Formula	Case	Functional	Remark	Result
dissociation of adsorbed N2H4 into adsorbed NH2NH and H on PF3-precovered Rh(111) (3.0 PF3 per nm²)	1.01 nm² surface supercell	optB88-vdW//rev-vdW-DF2	the same calculation in rev-vdW-DF2 missed its lab check on clean surfaces' barriers; any barrier to entering the layer is left out	saddle-point energy with respect to the gaseous reactant -0.82 eV
reaction Ir(CH2CHCHCH2)(Cp)* → Ir(Cp)* + CH2CHCHCH2* on Ir(211) precovered with 7.7 NH per nm²	1.82 nm² of surface per periodic cell	optB88-vdW//rev-vdW-DF2	the same calculation in rev-vdW-DF2 missed its lab check on clean surfaces' barriers; the barrier may be too high, as the path starts above the reactants' lowest state; any barrier to entering the layer is left out	saddle-point energy with respect to the gaseous reactant -1.69 eV
the reaction SiH3Cl* → SiH3* + Cl* on Si-terminated tetragonal MoSi2(112) precovered with 9.7 CO per nm²	1.24 nm² cell	rev-vdW-DF2	this method missed its lab check on clean surfaces' barriers; the layer has a lower arrangement that the search missed; the surface itself rearranges; counts from the reactant's rearranged layer; the top may be too high, as its layer is in a higher form than the reactant's; may include a further rebuilding of the surface; only an estimate, as no saddle converged	saddle-point energy with respect to the gaseous reactant 1.61 eV
reaction chd* → cyclo[CH2CHCHCHCHCH]* + H* on Mo(110) precovered with 2.3 (Cp) per nm²	1.75 nm² cell, chd: 1,3-cyclohexadiene	r²SCAN+rVV10//rev-vdW-DF2	the same calculation in rev-vdW-DF2 missed its lab check on clean surfaces' barriers; any barrier to entering the layer is left out	saddle-point energy with respect to the gaseous reactant -2.28 eV
reaction Ru(CH2CHCH2)2(cod)* → Ru(CH2CHCH2)(CH2CCH2)(cod)* + H* on Ru(0001) precovered with 7.5 CO per nm²	1.59 nm² cell, cod: 1,5-cyclooctadiene	rev-vdW-DF2	this method missed its lab check on clean surfaces' barriers; any barrier to entering the layer is left out	saddle-point energy with respect to the gaseous reactant -1.23 eV
reaction AlH3(N(CH3)3)* → AlH3* + N(CH3)3* on Al-terminated Al3Ta(110) precovered with 5.7 I per nm²	1.4 nm² of surface per periodic cell	r²SCAN+rVV10//rev-vdW-DF2	the same calculation in rev-vdW-DF2 missed its lab check on clean surfaces' barriers; the surface itself rearranges; the layer rearranges into a higher form than its reference, and a lower one may exist; only an estimate, as no saddle converged	saddle-point energy with respect to the gaseous reactant -0.47 eV
dissociation of adsorbed ScBr$_{3}$ into adsorbed ScBr$_{2}$ and Br on Al/Sc-terminated Al$_{3}$Sc(111) with 16.4 preadsorbed Al atoms per nm²	1.16 nm² of surface per periodic cell	RPBE//rev-vdW-DF2	the barrier may be too high, as the path starts above the reactants' lowest state	saddle-point energy with respect to the gaseous reactant -0.91 eV; ΔE$_{TS}$ relative to the clean surface (gas-phase reference for both) 0.31 eV
dissociation of adsorbed SiH$_{3}$CH$_{3}$ into adsorbed SiH$_{2}$CH$_{3}$ and H on F-covered, Si-terminated tetragonal WSi$_{2}$(112) (16.9 F nm⁻²)	1.24 nm² of surface per periodic cell	optB88-vdW//rev-vdW-DF2	the same calculation in rev-vdW-DF2 missed its lab check on clean surfaces' barriers; the layer has a lower arrangement that the search missed; the surface itself rearranges; counts from the reactant's rearranged layer; the top may be too high, as its layer is in a higher form than the reactant's; may include a further rebuilding of the surface	saddle-point energy with respect to the gaseous reactant 1.42 eV